Computed values

According to r²SCAN, the Fe-Ga-Sn compound Fe5Ga3Sn2 (Cmcm) has an intraband plasma frequency of 4.03 eV, a Fermi-surface rms average of v_F of 4.31 ×10⁵ m/s, an interconnect figure of merit ρλ of 17.1 ×10⁻¹⁶ Ω m², an ω_p,min of 3.39 eV, a maximum plasma frequency of 4.94 eV and a ρ × λ (best axis) of 12.1 ×10⁻¹⁶ Ω m².